{"compound": "F-covered Si(100) at 3.4 F atoms/nm², starting from the clean p(2×2) buckled-dimer surface", "system": "removal of one surface atom as SiF2(g), 1.18 nm^2 surface supercell", "method": "r2SCAN+rVV10", "remark": "not checked against measurements; an upper bound", "removal energy at the easiest site found, with any ligands taken from the surface [eV]": 4.81}